Formula  Case  Theory  Remark  Total ionization cross section at an incident electron energy of 50 eV [Å²]  Total ionization cross section at an incident electron energy of 70 eV [Å²]  Total ionization cross section at an incident electron energy of 100 eV [Å²]  Total ionization cross section at an incident electron energy of 200 eV [Å²]  Total ionization cross section at an incident electron energy of 500 eV [Å²]  Total ionization cross section at an incident electron energy of 1000 eV [Å²]
gaseous TeMe(OtBu)  name: (tert-butoxo)(methyl)tellurium  binary-encounter-Bethe (BEB) theory on Hartree-Fock orbitals with an ωB97M-V threshold  not checked against measurements  18.7  19.7  19.0  14.9  8.69  5.25